Simulation summary

According to r2SCAN+rVV10//rev-vdW-DF2, Cl-precovered Rh(211) (5.6 × 10¹⁴ Cl cm⁻²): O2* → 2 O* (1.07 nm² cell) (remark: the same calculation in rev-vdW-DF2 missed its lab check on clean surfaces' barriers; any barrier to entering the layer is left out; the saddle is mainly another motion than the bond's breaking; the slab's lower magnetic state isn't used) has a TS energy vs. gas-phase reactant of -1.01 eV.
According to DFT-r2SCAN, Ti-site Co in anatase TiO2 in No. 141 (net spin 3 μB at charge +2 and 2 μB at charge +1, in a metastable form at charge +1) (remark: the same atoms are lower as another defect; the spin is unsure) has a mass-weighted displacement ΔQ between charge states +2 and +1 of 2.60 amu^½ Å and a largest atomic displacement between the +2 and +1 charge states of 0.22 angstrom.
According to DFT-PBEsol, planar-constrained hexagonal h-ZnS with 25% of the cations replaced by Cd (stress-free, one quasi-random Zn36Cd12S48 cell) (remark: not checked against measurements) has an a of 4.045 angstrom and a c-axis lattice parameter of 5.712 angstrom.
According to RPBE//rev-vdW-DF2, the reaction Cu(CF3C(O)CC(CF3)O)(cod)* → Cu(cod)* + CF3C(O)CC(CF3)O* on Cu(111) (cod: 1,5-cyclooctadiene) (remark: this method puts whole depositions too far uphill) has a reaction energy relative to isolated adsorbed species, without coadsorbate interactions of -0.39 eV.
According to r2SCAN+rVV10, the band of the Si-O stretch of OH bonded to Si (mixed with the bend of OH bonded to Si; motion of the slab's own bonds; 9 modes per cell) at the reacting site after the step O-H* + HfCl4 → O-HfCl3* + HCl on 4H-SiC(0001) with 1 ML of OH atop the surface Si atoms (1.0 nm² cell) (remark: not checked against measurements; an idealized termination; the product may have lower forms) has an IR band intensity per simulation cell (electric field along the surface normal) of 100 km/mol.
According to DFT-PBEsol, interface diffusion of Cl along the Rh(111)‖3C-SiC(111) coincidence interface (Si-terminated 3C-SiC) (matched at 4:3 surface cells, rotated by 30°, SiC strained by 0.7% and 0.7%) (remark: the same calculation in r2SCAN missed its lab check; an idealized interface; may depend on the cell's width) has an activation energy in the easiest direction minus the bulk value of -0.56 eV and a lowest grain-boundary diffusion activation energy relative to bulk, including the segregation energy of -1.48 eV.
At the DFT-HSE06 level, a Si vacancy near the interface of SiO2 on the polar faces of 4H-SiC (model 3) (5.8 Å into the 4H-SiC from interface 1, the Si face, (0001), of 4H-SiC against SiO2, at a site bonded to 4 C) (remark: one site in one model; the defect moves or rebonds away from this site; includes a wider rearrangement of the stack; this method missed its lab check) shows a vertical +1-to-0 level measured from the valence band maximum of 4H-SiC of 2.60 eV, an E_relax after vertical transition (+1 → 0) of 0.54 eV, a vertical 0-to-+1 level measured from the valence band maximum of 4H-SiC of 1.50 eV, an E_relax after vertical transition (0 → +1) of 0.56 eV and a mass-weighted displacement ΔQ between charge states +1 and 0 of 2.1 amu^½ Å.
According to DFT-HSE06, Ta at an interstitial site in monoclinic As2Se3 in No. 12 (remark: a lower state may be missing; the guest may have taken a host atom's site; spin-orbit coupling matters here, and is left out; less sure for a partly filled d or f shell; a charge may not be stable; an unsure finite-size correction; this method missed its lab check) has a (+5/+3) CTL above the VBM of 0.19 eV and a (+5/+3) CTL below the CBM of 0.83 eV.
At the DFT-r2SCAN level, a Si dangling bond (backed by three Si) near the interface of HfSiO4 on Si(001) (0.5 Å into the Si from interface 2, the lower (001) face of Si against HfSiO4, total charge 0, reaction: Si• + H2O → Si-OH + H) (remark: one path at one site in one model; the released atom ends up bonded, not free; an end point may not be fully relaxed; more than one step, with one saddle converged; the path dips below its start; the path dips below its end; only H's modes are counted; not checked against measurements) shows a zero-point vibrational energy (ZPVE) correction to the forward barrier height, with H of -0.266 eV, a ZPE correction to the forward barrier (D) of -0.188 eV, a ZPVE correction to the reverse reaction barrier with H of -0.147 eV, a zero-point correction to the reverse barrier with deuterium of -0.104 eV, a zero-point energy of the products minus that of the reactants, with hydrogen of -0.119 eV and a zero-point vibrational energy (ZPVE) correction to the energy of reaction, deuterium case of -0.084 eV.
At the ωB97M-V/SMD//B3LYP-D4 level, the first transition state in the aqueous cleavage of the Si-N bond of Si(NH2)3-NH2 (a cluster model of silicon nitride) by OH⁻ (1 further explicit water, etchant at 1 mol/L, associative path; at this point: Si-O forms) shows a Si-N Wiberg bond order (bond to the leaving group) of 0.76, an IAO-derived charge of the silicon center of 1.70 e, a leaving N atom charge (IAO) of -1.06 e and a WBI(Si–O, forming) of 0.19.
According to LDA + Kubo-Greenwood on PBEsol geometries, Ti randomly substituted for Al in cubic NiAl in No. 221 (11.8 per 100 lattice sites, or 24% of the Al sites, atoms at rest, averaged over directions) has an electrical resistivity in the T → 0 limit of 75.8 uOhm cm and a specific residual resistivity of the defects ρ0/c of 6.4 μΩ cm per % of sites.
According to harmonic transition-state theory on optB88-vdW//rev-vdW-DF2, the dissociation of adsorbed Nb(CH3)3Cl2 into adsorbed Nb(CH3)2Cl2 and CH3 on Si-terminated NbSi2(10-12) with 5.2 preadsorbed I atoms per nm² (1.53 nm² cell) (remark: the same calculation in rev-vdW-DF2 missed its lab check on clean surfaces' barriers; the layer rearranges into a higher form than its reference, and a lower one may exist; may be too fast, as any rise to the separated fragments isn't counted) has a log10 of the forward rate constant in s⁻¹ at 200 °C of -18.5, a log10 of the forward rate constant in s⁻¹ at 300 °C of -13.9, a log10 of the forward rate constant in s⁻¹ at 400 °C of -10.6 and a decadic logarithm of the reactive sticking coefficient at 300 °C in the absence of blocking by the layer of -23.7.